Q: What does r²SCAN give for cubic Re₁₁Ta₄Ti (Pm-3m, no. 221)?
A: The magnetic moment is 0.0 μB/atom.

Q: What does r2SCAN+D4 give for orthorhombic AlC₃La₃ (Pnma, no. 62)?
A: The magnetic moment is 0.0 μB/atom.

Q: What does r²SCAN give for orthorhombic Cu₄₈RuSn₁₅ (Fmm2, no. 42) (remark: the magnetic order is undecided)?
A: The magnetic moment is 0.0 μB/atom.

Q: What does r²SCAN give for PtSi64 (R-3m)?
A: The magnetic moment is 0.0 μB/atom.

Task: estimate the r²SCAN result for triclinic Hf₇IrO₅₆P₁₆ (P1, no. 1) (remark: the magnetic order is undecided).
Answer: magnetic moment 0.0 μB/atom

Task: estimate the r²SCAN result for hexagonal LaNiZn₄ (P-6m2, no. 187).
Answer: magnetic moment 0.0 μB/atom

Q: What does r2SCAN+rVV10 give for orthorhombic AsInTe₃ (Pnma, no. 62)?
A: The magnetic moment is 0.0 μB/atom.

Q: What does r²SCAN give for rhombohedral AgPd₄ (R-3m, no. 166) (remark: the magnetic order is undecided)?
A: The magnetic moment is 0.2 μB/atom.

Q: What does r²SCAN give for trigonal HfNSc (P3m1, no. 156) (remark: the magnetic order is undecided)?
A: The magnetic moment is 0.1 μB/atom.

Task: estimate the GGA-PBEsol result for orthorhombic InPd₂ (Pnma, no. 62).
Answer: magnetic moment 0.0 μB/atom

Task: estimate the HSE result for monoclinic La₂NbO₅ (C2/m, no. 12).
Answer: magnetic moment 0.0 μB/atom

Q: What does r²SCAN give for HfIr2 (I41/amd)?
A: The magnetic moment is 0.0 μB/atom.

Q: What does r²SCAN give for ferroelectric orthorhombic O₂Zr?
A: The magnetic moment is 0.0 μB/atom.

Q: What does HSE give for Dion–Jacobson layered perovskite Ca₂O₁₀RbTa₃?
A: The magnetic moment is 0.0 μB/atom.

Q: What does r²SCAN give for tetragonal PdPt₃ (I4/mmm, no. 139)?
A: The magnetic moment is 0.4 μB/atom.

Task: estimate the r2SCAN+rVV10 result for hexagonal TeZn (P6₄22, no. 181).
Answer: magnetic moment 0.0 μB/atom

Q: What does r2SCAN+rVV10 give for tetragonal Ga₄PbSb₂Te (I-42m, no. 121)?
A: The magnetic moment is 0.0 μB/atom.

Task: estimate the r2SCAN+rVV10 result for KBa8Ag7Te8F8 (I-4m2).
Answer: magnetic moment 0.0 μB/atom

Task: estimate the r2SCAN+rVV10 result for tetragonal NbSe₂Ta₃ (P4mm, no. 99).
Answer: magnetic moment 0.0 μB/atom

Task: estimate the r²SCAN result for rhombohedral BrClNa₂ (R-3m, no. 166).
Answer: magnetic moment 0.0 μB/atom

Q: What does r2SCAN+rVV10 give for tetragonal La₁₆MoPd₁₅Sb₃₂ (I-42m, no. 121)?
A: The magnetic moment is 0.0 μB/atom.

Task: estimate the r²SCAN result for orthorhombic CuIrZr (Cmcm, no. 63).
Answer: magnetic moment 0.0 μB/atom

Q: What does r²SCAN give for tetragonal Cu₃Ga₂Pd₃ (P-4m2, no. 115)?
A: The magnetic moment is 0.0 μB/atom.

Q: What does r²SCAN give for hexagonal B₂Co₁₃Y₃ (P6/mmm, no. 191)?
A: The magnetic moment is 1.0 μB/atom.

Task: estimate the r2SCAN+rVV10 result for half-Heusler NbRuSb.
Answer: magnetic moment 0.0 μB/atom

Q: What does r²SCAN give for orthorhombic HfNTiZn (Cmcm, no. 63)?
A: The magnetic moment is 0.0 μB/atom.

Q: What does r2SCAN+rVV10 give for SrPd3P16F48 (F-43m) (remark: the magnetic order is undecided)?
A: The magnetic moment is 0.0 μB/atom.

Q: What does r²SCAN give for hexagonal Er₅Pt₃ (P6₃/mcm, no. 193) (remark: 4f moments left out)?
A: The magnetic moment is 0.0 μB/atom.

Q: What does r2SCANh give for anatase O₂Ti (I4₁/amd, no. 141)?
A: The magnetic moment is 0.0 μB/atom.

Q: What does r²SCAN give for triclinic Hf₇O₅₆P₁₆Rh (P1, no. 1) (remark: the magnetic order is undecided)?
A: The magnetic moment is 0.0 μB/atom.

Q: What does r²SCAN give for monoclinic NaSn₂ (C2/m, no. 12)?
A: The magnetic moment is 0.0 μB/atom.

Task: estimate the HSE result for Ca8Mn8VSi7O32 (Cm) (remark: the magnetic order is undecided).
Answer: magnetic moment 0.0 μB/atom